DFT results

According to HSE06 ΔSCF on r²SCAN geometries, an In atom (neighbours O at 2.09, 2.14, 2.16, 2.21, 2.22 and 2.22 Å; nearest metal Ga at 3.00 Å) in a-InGaZnO4 obtained at a quenching rate of 3 K ps⁻¹ (defect-free, quenched sample 8) (remark: not checked against measurements; a learned potential made the glass) has a core-level In 3d binding-energy shift (relative to its element's mean in the defect-free film) of -0.38 eV.